## Mo(CO)6 on the (111) surface of molybdenum
rev-vdW-DF2 results
shortest bond from adsorbate Mo to surface Mo: 2.83 Å
shortest C–Mo bond length between adsorbate and surface: 2.01 Å
shortest O–Mo bond length between adsorbate and surface: 2.04 Å
longest Mo-C bond length in the adsorbate: 2.30 Å
longest C-O bond length in the adsorbate: 1.38 Å